First-principles data

Compound  Symmetry  Case  Functional  Remark  Surface energy per unit area [J/m2]
Ag1 Ru2 Y4  R3̄m  (0001) surface, 7.7 Å thick film  PET-OMat-S (machine-learned potential)  -  0.82
La1 Ru1 Zn1  P6̄2m  (101̄0) surface, 18.0 Å thick film  MS-B86bl  doubtful: it includes the strain energy of another functional's geometry  1.07